Simulation summary

thortveitite-type Sc2Ge2O7 by DFT-r2SCAN → electronic permittivity 3.58, lowest optical vibration at Γ 32 cm⁻¹, highest vibration at Γ, with the longitudinal shift 1077 cm⁻¹
NbAl (space group Cmmm) by DFT-r2SCAN → shear modulus 75 GPa, Young's modulus 194 GPa
Hf2Ni21B6 (space group Fm-3m) by DFT-r2SCAN (remark: the magnetic order is undecided) → largest atomic moment 0.15 μB, magnetisation 0.02 T, size of the spin polarisation at Fermi level 7 %, lead of parallel spins over the best other order 1 meV per magnetic atom
hexagonal diamond Si(10-11) (space group P63/mmc) by DFT-r2SCAN → surface energy 1.58 J/m2 [lab value: Si (Fd-3m): surface energy = 1.23 J/m² ({111} implied)]
Mn2Co3Al(001) (space group Cmmm) by DFT-r2SCAN → surface energy 2.27 J/m2
ScFeCo2 (space group R-3m) by DFT-r2SCAN → largest atomic moment 2.80 μB, magnetisation 1.04 T, size of the spin polarisation at Fermi level 55 %, lead of parallel spins over the best other order 143 meV per magnetic atom
Ho4PdGa12 (space group Im-3m), (111) surface by PET-MAD → adsorption energy of whole N2 by a learned potential, which relaxed the structures -0.48 eV
Ta2Mo (space group I4/mmm), (103) surface by DFT-r2SCAN → work function 4.77 eV